First-principles data

## Zn2PdMgSc4 (R-3m, rhombohedral)
DFT-r2SCAN results
V/N: 19.3 Å³ per atom

## AgSe (Cmcm, orthorhombic)
r2SCAN+rVV10 results
V/N: 24.4 Å³ per atom

## TaTiB (Cmcm, orthorhombic)
DFT-r2SCAN results
V/N: 13.1 Å³ per atom

## AgCeBr4 (P2/m, monoclinic)
r2SCAN+rVV10 results
V/N: 31.4 Å³ per atom

## MnHf6Sb2 (P-62m, hexagonal)
DFT-r2SCAN results
V/N: 20.9 Å³ per atom

## La12Co5In (Immm)
DFT-r2SCAN results
V/N: 28.6 Å³ per atom

## BaRhIrB2 (I-4m2)
DFT-r2SCAN results
V/N: 17.6 Å³ per atom

## InAg4Sr5 (P4/mmm, tetragonal)
DFT-r2SCAN results
V/N: 30.4 Å³ per atom

## UCuNaSe3 (Cmcm, orthorhombic)
DFT-r2SCAN results
V/N: 24.4 Å³ per atom

## Rb2NpS4 (I4/mmm)
r2SCAN+rVV10 results
V/N: 30.7 Å³ per atom

## Sn7Co2Ca3 (Cmmm, orthorhombic)
DFT-r2SCAN results
V/N: 24.0 Å³ per atom

## Ti2PdPtCu2Ga2 (P-4m2)
DFT-r2SCAN results
V/N: 14.2 Å³ per atom

## Al2CaSiO6 (C2, monoclinic)
DFT-r2SCAN results
V/N: 10.5 Å³ per atom

## PdAu3Al2 (C2/m)
DFT-r2SCAN results
V/N: 16.2 Å³ per atom

## ordered In0.2Ga0.8Sb (R3m, rhombohedral)
r2SCAN+rVV10 results
V/N: 29.7 Å³ per atom

## Al2Pd9Sb (P4/mmm, tetragonal)
DFT-r2SCAN results
V/N: 15.1 Å³ per atom

## Zr2Ir5Si3 (Cmc21)
DFT-r2SCAN results
V/N: 15.1 Å³ per atom

## Mn3ZnO6 (P21/c, monoclinic)
r2SCAN+U results
V/N: 10.1 Å³ per atom

## PbMgK2 (Cmcm, orthorhombic)
DFT-r2SCAN results
V/N: 40.0 Å³ per atom

## Cr2GaBaO8 (P-3, trigonal)
r2SCAN+U results
V/N: 14.1 Å³ per atom

## Li6NICl2 (C2/m, monoclinic)
DFT-r2SCAN results
V/N: 18.5 Å³ per atom

## C20H18I2N2O6Pd (P-1)
r2SCAN+rVV10 results
V/N: 11.6 Å³ per atom

## Ac4Bi2N2S (C2/m)
r2SCAN+rVV10 results
V/N: 30.4 Å³ per atom

## Ga2CuCa3 (Pnma, orthorhombic)
DFT-r2SCAN results
V/N: 25.3 Å³ per atom